Simulation summary

Formula, Space group, Theory, Result
monoclinic Y6Ge2SbS3, "C2/m, monoclinic", r²SCAN, electric field gradient V_zz at Ge 0.92 ×10²¹ V/m²; germanium electric field gradient (EFG) asymmetry parameter 0.31; unsigned quadrupole coupling constant (QCC) of Ge 4.38 MHz; highest pure quadrupole resonance frequency of germanium 0.724 MHz; electric field gradient V_zz at Sb 2.50 ×10²¹ V/m²; antimony electric field gradient (EFG) asymmetry parameter 0.61
rhombohedral NaGaSn2Br6, "R3, rhombohedral", r²SCAN+rVV10, E_f -0.91 eV per atom
hexagonal MgFe6Sn6, "P6/mmm, hexagonal", r²SCAN, resistivity–mean free path product along the worst axis 83.1 ×10⁻¹⁶ Ω m²
rhombohedral BaIrCu2, "R-3m, rhombohedral", r²SCAN, unscreened free-carrier plasma energy ħω_p 3.78 eV; smallest principal value of unscreened ħω_p 2.39 eV; lowest-energy plasmon 6.36 eV; solar absorptance of an opaque sample 48 %; fraction of daylight transmitted by a 10-nm-thick film 28 %; width of the energy range where the principal components of Re ε differ in sign 0.00 eV